A substitutional cadmium impurity at the gallium site (6-fold site) in α-Ga$_4$GeO$_8$ (1 out of 8) was studied in r²SCAN+rVV10, where its cell spin magnetic moment equals 1 μB and its highest spin magnetic moment among all atomic sites equals 0.234 μB.
Within r2SCAN meta-GGA, a substitutional antimony impurity at the tellurium site in KTeOF$_3$ [P2$_1$, No. 4] (1 out of 4) is found to have a cell spin magnetic moment of 1 μB and a highest spin magnetic moment among all atomic sites of 0.202 μB.
A neutral I vacancy (6-fold site) in Ba4BiI5 [Immm] (30-atom cell) was studied in r²SCAN+D4, where its cell spin magnetic moment equals 1 μB and its highest spin magnetic moment among all atomic sites equals 0.082 μB.
Within r²SCAN+D3(BJ)-ATM, a neutral vacancy on the barium sublattice in Mg$_2$BaS$_3$ [Immm, No. 71] (periodic cell with 30 atoms) (remark: doubtful) is found to have a cell spin magnetic moment of 1.926 μB.
Within DFT (PBEsol), a neutral vacancy on the gallium sublattice (site 1 of 2) in Ga$_2$MnS$_3$Te [P1, No. 1] (periodic cell with 35 atoms) is found to have a cell spin magnetic moment of 24 μB and a highest spin magnetic moment among all atomic sites of 4.108 μB.
Within rVV10, Sb substituting for Mo (site 1 of 3) in WMo3SSe7 [Pm] (1 in 12) (remark: doubtful) is found to have a cell spin magnetic moment of 0.096 μB and a highest spin magnetic moment among all atomic sites of 0.020 μB.
Si substituting for N (site 2 of 5) in Sc7InN8 [Pmmm] (1 in 16) was studied in r2SCAN meta-GGA (remark: doubtful), where its cell spin magnetic moment equals 0.375 μB and its highest spin magnetic moment among all atomic sites equals 0.110 μB.
A substitutional aluminum impurity at the manganese site (site 2 of 2) in Mn$_3$Rb$_2$O$_4$ [P-1, No. 2] (1 out of 12) was studied in r2SCAN meta-GGA (remark: not the ground state), where its cell spin magnetic moment equals 54 μB and its highest spin magnetic moment among all atomic sites equals 4.168 μB.
Within DFT (PBEsol), a neutral vacancy on the indium sublattice (site 3 of 3) in Al$_3$GaIn$_3$N$_7$ [R3m, No. 160] (periodic cell with 42 atoms) is found to have a cell spin magnetic moment of 3 μB and a highest spin magnetic moment among all atomic sites of 0.572 μB.
Within DFT-LDA, a substitutional vanadium impurity at the tin site in SnZr$_2$HfSe$_8$ [P-3m1, No. 164] (1 out of 4) is found to have a cell spin magnetic moment of 0.913 μB and a highest spin magnetic moment among all atomic sites of 0.799 μB.
A neutral vacancy on the calcium sublattice (site 2 of 2) in AgCa$_2$O$_6$I [R3, No. 146] (periodic cell with 30 atoms) was studied in DFT-LDA (remark: doubtful: the moment doesn't fit the electron count, so bands are partly filled on this k-mesh), where its cell spin magnetic moment equals 0.997 μB and its highest spin magnetic moment among all atomic sites equals 0.200 μB.
Within HSE06 hybrid DFT, a substitutional cesium impurity at the barium site (7-fold site) in VBa$_3$O$_6$ [Cmc2$_1$, No. 36] (with 16.7% cesium) (remark: doubtful: the cells may differ in a second way, such as a distortion that only some of them made, so their differences needn't come from the stated change) is found to have a cell spin magnetic moment of 1 μB.
Within rev-vdW-DF2, a neutral W-on-S antisite in WSeS [P-6m2] (24-atom cell) is found to have a cell spin magnetic moment of 2.002 μB and a highest spin magnetic moment among all atomic sites of 1.252 μB.
A substitutional antimony impurity at the tellurium site in AlGaZnSe$_3$Te [P1, No. 1] (1 out of 5) was studied in DFT (PBEsol), where its cell spin magnetic moment equals 1 μB and its highest spin magnetic moment among all atomic sites equals 0.279 μB.
A substitutional rubidium impurity at the strontium site in TaCrSr$_2$O$_6$ [I4/m, No. 87] (1 out of 8) was studied in r2SCAN meta-GGA (remark: not the ground state), where its cell spin magnetic moment equals 11 μB and its highest spin magnetic moment among all atomic sites equals 2.330 μB.
Within DFT-LDA, Rb substituting for Tl (8-fold site) in Tl3CoCl5 [I4/mcm] (1 in 12) is found to have a cell spin magnetic moment of 12 μB and a highest spin magnetic moment among all atomic sites of 2.380 μB.
A neutral vacancy on the cadmium sublattice (site 2 of 4) in Cd$_2$MgS$_3$ [Cm, No. 8] (periodic cell with 36 atoms) was studied in DFT (PBEsol) (remark: doubtful: the moment doesn't fit the electron count, so bands are partly filled on this k-mesh), where its cell spin magnetic moment equals 1.423 μB and its highest spin magnetic moment among all atomic sites equals 0.223 μB.
A substitutional sodium impurity at the cadmium site in SnAl$_2$CdO$_6$ [R3, No. 146] (1 out of 7) was studied in r²SCANh (remark: doubtful), where its cell spin magnetic moment equals 1 μB.
Within r²SCAN+rVV10, a substitutional oxygen impurity at the phosphorus site (site 3 of 3) in Al$_3$Ga$_4$P$_7$ [R3, No. 146] (1 out of 21) (remark: doubtful) is found to have a cell spin magnetic moment of 0.250 μB and a highest spin magnetic moment among all atomic sites of 0.010 μB.
Within rVV10, a substitutional selenium impurity at the copper site in copper(II) metasilicate (CuSiO$_3$) [Pmma, No. 51] (1 out of 8) (remark: not the ground state) is found to have a cell spin magnetic moment of 7 μB and a highest spin magnetic moment among all atomic sites of 0.673 μB.
A substitutional tin impurity at the phosphorus site (site 3 of 5) in ordered In$_{0.75}$Al$_{0.25}$P$_{0.625}$As$_{0.375}$ [P1, No. 1] (1 out of 10) was studied in BEEF-vdW (remark: doubtful), where its cell spin magnetic moment equals 0.316 μB and its highest spin magnetic moment among all atomic sites equals 0.052 μB.
Neutral carbon in an interstitial position in Ga$_2$NiFe$_4$ [R-3m, No. 166] (periodic cell with 28 atoms) was studied in BLYP (remark: doubtful), where its cell spin magnetic moment equals 34.66 μB.
A neutral S vacancy (3-fold site) in Na2NbVS4 [P-6m2] (32-atom cell) was studied in AM05 (remark: doubtful: the moment doesn't fit the electron count, so bands are partly filled on this k-mesh), where its cell spin magnetic moment equals 2.132 μB and its highest spin magnetic moment among all atomic sites equals 1.123 μB.
Within DFT (PBEsol), a neutral vacancy on the cadmium sublattice in a sheet of CdAt$_2$ (periodic cell with 36 atoms) (remark: doubtful: the moment doesn't fit the electron count, so bands are partly filled on this k-mesh) is found to have a cell spin magnetic moment of 1.006 μB and a highest spin magnetic moment among all atomic sites of 0.078 μB.